Calculated properties

When RuCpEt(CO)2 adsorbed on bare Mo(110) (coverage 0.89 per nm², intact) is calculated with r2SCAN+rVV10, the adsorbate charge state from Bader charge analysis (net charge, electron gain negative) is -2.15 e and the Φ(with adsorbate) − Φ(without adsorbate) is -0.97 eV. When cubic Re<sub>3</sub>As<sub>7</sub> in Im-3m (r2SCAN structure) is calculated with PBEsol + Boltzmann transport with a constant mean free path (remark: the same calculation in r2SCAN missed its lab check; the mean Hall coefficient's sign depends on the scattering that is assumed), the apparent Hall density at T = 295 K based on the magnitude of the average R<sub>H</sub> is 5.31 ×10²² cm⁻³ and the ratio of Hall mobility to mean free path (in nm) at 295 K is 0.427 cm² V⁻¹ s⁻¹. When the Al–Ag pair (neutral atoms, isolated) (lowest electronic state found, positive if the Ag end is positive) is calculated with scalar-relativistic r2SCAN, the dipole moment function μ(R) at R = 1.1 Å is -0.33 D, the dipole moment function μ(R) at R = 1.2 Å is -0.35 D, the dipole moment function μ(R) at R = 1.3 Å is -0.26 D, the dipole moment function μ(R) at R = 1.4 Å is -0.14 D, the dipole moment function μ(R) at R = 1.5 Å is -0.56 D and the dipole moment function μ(R) at R = 1.6 Å is -0.35 D. We ran ωB97M-V//r2SCAN+rVV10 on the reaction SnH4(g) + H* → SnH3* + H2(g) (exchange with a surface group; the two bonds swap partners) at a surface Ge atom on H-covered Ge(110) (1.36 nm² cell) (remark: not checked against measurements) and found that its adsorption energy prior to reaction, negative for binding is -0.23 eV and its energy of the separated products relative to the separated reactants, at the best site found is -0.58 eV. We ran rev-vdW-DF2 on the SiF adlayer on the Si-terminated Mo<sub>3</sub>Si(110) surface (1.35 nm² cell) (remark: not checked against measurements; at best metastable in rev-vdW-DF2) and found that its coverage-dependent average formation energy per adsorbate, θ = 12.6 nm⁻², relative to HF, SiH<sub>4</sub> and H<sub>2</sub> in the gas phase is -1.29 eV and its coverage-dependent average formation energy per adsorbate, θ = 13.3 nm⁻², relative to HF, SiH<sub>4</sub> and H<sub>2</sub> in the gas phase is -1.22 eV. We ran LAK + Landauer transport on the (10-12) boundary between twin-related grains of WC-type TaN (remark: the same calculation in r2SCAN missed its lab check on pure metals' clean boundaries; sensitive to the cell, as the crystal has few channels; may not be converged) and found that its specific resistance is 137 fΩ m², its electron reflection coefficient R (mean) is 74.4 % and its G/A (Landauer) is 0.005430 ×10¹⁵ S/m². When 4H-SiC (P63mc) with P on 1.56% of the C sites (7.6×10²⁰ cm⁻³) (periodic array of neutral dopants, site beside 4 Si (hexagonal), at the undoped r2SCAN lattice, site symmetry 3m, no spin-orbit coupling) is calculated with r²SCAN (remark: not checked against measurements; another form is close in energy, and other methods may prefer it), the doped-to-undoped band velocity ratio at the Fermi surface, corrected for supercell band folding is 1, the Bloch spectral weight of the unfolded band at the Fermi level E<sub>F</sub> is 98 %, the phosphorus admixture in the band at the Fermi energy is 2.2 % and the percentage contribution of the replaced atom to the undoped band at the Fermi level is 0.3 %. When a free-standing (111) slab of cubic (Fm-3m) HfO<sub>2</sub> with 5 cation layers (with 4 H2O taken up on each face per 44 Å² cell) is calculated with r2SCAN+rVV10 (remark: not checked against measurements; the film left that phase as it relaxed, and what it became depends on the search), the surface excess energy per unit area relative to the parent crystal and gaseous H<sub>2</sub>O at 0 K, averaged over both sides is -0.507 J/m^2 and the formation energy relative to monoclinic P21/c bulk and gas-phase H<sub>2</sub>O at 0 K is 64.0 meV per cation. When the reaction SiCl4(g) → SiCl3* + Cl* (dissociative adsorption) at neighbouring atoms of two dimers in one row (bare Ge and bare Ge) on otherwise H-terminated Si(001)-(2×1) (2.36 nm² cell) is calculated with RPBE//r2SCAN+rVV10 (remark: r2SCAN+rVV10 missed its lab check on barriers; a barrierless path may exist), the energy barrier measured from the adsorbed state is 0.44 eV, the relative energy of the transition state (zero = separated reactants) is 0.66 eV, the reverse barrier is 1.77 eV and the E<sub>a</sub>,overall (largest energy increase from any state to a later one) is 0.66 eV. When F on O's site in amorphous In-Zn oxide (In:Zn = 1:5) (Fermi level at the conduction band minimum, against ½F2 and ½O2) is calculated with DD-PBE0 (remark: a learned potential made the glass; not checked against measurements; some of its traps are shallow in r2SCAN, and may ionise in a larger cell), the standard deviation of the formation energy over sites, charge state -1 is 0.55 eV. We ran PBEsol on diffusion of aluminum-site gallium via aluminum vacancies in theta-alumina (path: the lowest for long-range travel along one line, charge -3) (remark: a rival form or path lies close; not checked against measurements) and found that its lowest eigenvalue of the saddle-point elastic dipole tensor relative to the orientation-averaged ground state (positive for lattice expansion) is -5.7 eV, its second-largest eigenvalue of the migration dipole tensor P<sub>sad</sub> − ⟨P<sub>gs</sub>⟩, ground state averaged over its orientations, positive sign for dilation is -4.4 eV and its max. principal value of the migration dipole tensor, transition state minus orientational average of the ground state (> 0 for expansion) is 5.3 eV. When an isolated pair of neutral Sr and In atoms (lowest electronic state found, classical scattering by the repulsive part of the potential, by centre-of-mass energy) is calculated with scalar-relativistic Hartree-Fock (remark: not checked against measurements), the MTCS at 100 eV is 5.37 Å², the MTCS at 300 eV is 3.26 Å², the MTCS at 1000 eV is 1.82 Å² and the MTCS at 3000 eV is 0.956 Å². When bis(cyclopentadienyl)cobalt adsorbed on Cu<sub>2</sub>O(100) model of the Cu native oxide, with 5.6 bridging OH sites per nm² (1.43 nm² cell) is calculated with transition-state theory on rev-vdW-DF2//r2SCAN+rVV10 (remark: not checked against measurements), the Arrhenius activation energy for molecular desorption (250 °C) is 0.50 eV, the log10 of the rate coefficient for molecular desorption in s⁻¹ at 150 °C is 10.9, the log10 of the rate coefficient for molecular desorption in s⁻¹ at 250 °C is 12.0 and the log10 of the rate coefficient for molecular desorption in s⁻¹ at 350 °C is 12.8. We ran BEEF-vdW on rev-vdW-DF2 geometries on an ordered monolayer of the alkyne C6H10 (R-C≡CH → RCC* + ½ H2, R = butyl) on bare Cu(111) (remark: not checked against measurements; a small difference, which magnifies errors) and found that its incremental reaction energy per added molecule (3.64 → 4.55 nm⁻², negative if exothermic) is -0.5 eV and its incremental reaction energy per added molecule (4.55 → 5.21 nm⁻², negative if exothermic) is -0.1 eV. When the reaction GaCl3(g) → GaCl2* + Cl* (dissociative adsorption) at the two atoms of one dimer (bare Si and bare Si) on otherwise Cl-terminated Si(001)-(2×1) (2.36 nm² cell) is calculated with transition-state theory on HSE06-D3(BJ)//r2SCAN+rVV10 (remark: r2SCAN+rVV10 missed its lab check on barriers; the saddle may be that of another motion), the common logarithm of the barrier-crossing frequency per free site, in s⁻¹, from the gas at 1 Torr and 1000 °C is 4.1, the log10 k (s⁻¹) for barrier crossing from the adsorbed state, 400 °C is 9.4, the log10 k (s⁻¹) for barrier crossing from the adsorbed state, 600 °C is 10.2, the log10 k (s⁻¹) for barrier crossing from the adsorbed state, 800 °C is 10.7 and the log10 k (s⁻¹) for barrier crossing from the adsorbed state, 1000 °C is 11.1. We ran r2SCAN+rVV10 on the reaction Mo(C6H6)2 → C12H11Mo* + H* (by C-H scission) on bare ruthenium(0001) (1.01 nm² cell) (remark: this method missed its lab check on barriers; a structure isn't fully relaxed; crowded by its periodic images) and found that its ΔE<sub>TS</sub> (vs. separated reactants) is -3.37 eV. We ran r2SCAN+rVV10 on W(CO)<sub>6</sub> on the bare (001) surface of TiSi<sub>2</sub> in the C54 structure (coverage 0.64 per nm², intact) (remark: the thin slab distorts; the surface is metastable, as it has a lower form; at best metastable, as a reacted form is lower in r2SCAN+rVV10) and found that its adsorbate charge state from Bader charge analysis (net charge, electron gain negative) is -4.22 e and its Φ(with adsorbate) − Φ(without adsorbate) is 0.92 eV. When the reaction 8 Mo(s) + (CH3)2NNH2(g) → 2 Mo2C(s) + 2 Mo2N(s) + 4 H2(g) is calculated with rev-vdW-DF2 (remark: not checked against measurements), the ΔE<sub>elec</sub> of reaction is -3.04 eV, the free energy change of the reaction at 200 °C, 1 bar of each gas is -5.58 eV, the free energy change of the reaction at 300 °C, 1 bar of each gas is -5.91 eV and the free energy change of the reaction at 400 °C, 1 bar of each gas is -6.26 eV. When an O atom (neighbours Zn at 2.08 Å (which has 4 O), Ga at 2.13 Å (4 O), In at 2.16 Å (6 O), In at 2.17 Å (5 O); 2.52 Å from the defect) at interstitial H (charge -1; as H on metal; nearest metals Ga at 1.6 Å, Zn at 1.8 Å, Zn at 2.5 Å, Ga at 2.6 Å and Zn at 2.7 Å) in amorphous InGaZnO<sub>4</sub> generated with a cooling rate of 3 K/ps is calculated with HSE06 ΔSCF on r2SCAN geometries (remark: not checked against measurements; a learned potential made the glass; usually not the lowest form at this charge; without the cell's charged background, about 0.2 eV higher per unit of positive charge), the ΔBE(O 1s) relative to the O mean in the defect-free film is -0.61 eV. We ran r2SCAN+rVV10 on Pca2_1 HfO<sub>2</sub>:Zr (25% of cation sites) with the dopants placed in successive adjacent cation planes perpendicular to the polar phase's c axis (stress-free, Hf24Zr8O64 cell) (remark: not checked against measurements) and found that its polycrystalline bulk modulus in the Hill approximation is 226 GPa and its G<sub>VRH</sub> is 119 GPa. We ran r²SCAN on the O<sub>i</sub>-O<sub>i</sub> complex in bixbyite indium oxide (charge -2) and found that its O Bader charge (one atom, 4.1 Å from the defect center) is -1.28 e, its In Bader charge (one atom, 4.2 Å from the defect center) is 1.96 e, its O Bader charge (one atom, 4.3 Å from the defect center) is -1.28 e and its O Bader charge (one atom, 4.6 Å from the defect center) is -1.28 e. We ran rev-vdW-DF2 on the reaction Ti(NH2)Cl2* → Ti(HCl)(NH)Cl* on N/Ti-terminated TiN(100) (remark: this method puts whole depositions too far uphill) and found that its ΔE of reaction with adsorbates at infinite separation is 2.49 eV. When a surface O atom (bonded to 3 Zr, and to Zr of the adsorbate; 0.9 Å below the adsorbate-free surface's top heavy atom) beside the adsorbed product of the step O-H* + Zr(NMe2)4 → O-Zr(NMe2)3* + HNMe2 on hydroxylated monoclinic ZrO2(-111), with 4.5 bridging OH per nm² (coverage 0.75 per nm²) is calculated with r2SCAN on r2SCAN+rVV10 geometries (remark: the product may have lower forms), the Bader charge on O in the ground state is -1.37 e and the Bader charge on O in the core-hole state, including the charge of the hole is -0.85 e. We ran r2SCAN-D4//ωB97X-D3(BJ) on the gas-phase dissociative electron attachment e⁻ + GeCl2(OEt) → GeCl(OEt)⁻ + Cl (remark: not checked against measurements) and found that its 0 K thermochemical threshold energy is 1.16 eV.